RPBE + harmonic transition-state theory on rescaled rev-vdW-DF2 geometries and vibrations gives inward transport of atomic sulfur at the silicon-terminated (111) facet of TiSi2 in the C54 structure (axis order a < b < c, 1.5 S·nm⁻², most stable surface site → most stable subsurface site within the first 2.15 Å) (remark: not checked against measurements; the clean surface is partly reconstructed; the saddle leads to a state with a displaced host atom) a rate constant at 200 °C expressed as log₁₀(k/s⁻¹) of -25.6, a rate constant at 300 °C expressed as log₁₀(k/s⁻¹) of -18.9 and a rate constant at 400 °C expressed as log₁₀(k/s⁻¹) of -14.3.
PBEsol ΔSCF on r²SCAN geometries gives a Mo atom (bonded to 1 N at 2.08 Å and 9 Mo at 2.60 to 3.19 Å; bonded to the added N; in the electrode's outer plane) at N on O's site (1.4 Å outside the electrode's outer plane) in a stack of monoclinic HfO2(010) sandwiched between Mo(110) electrodes (remark: atoms' shifts narrowly missed their lab check; one small model of the interface) a ΔBE (Mo 3d, same atom, with defect minus without) of -0.11 eV, a Mo 3d core-level shift in the initial-state approximation, with respect to the same atom in the absence of the defect of -0.18 eV and a screening part of the defect-induced Mo 3d core-level shift (same atom, with vs. without the defect) of 0.07 eV.